Simulation summary

Within MACE-MPA-0 (machine-learned potential), Ag4CuIn (space group P4/mmm, tetragonal) is found to have a bulk modulus of 73 GPa.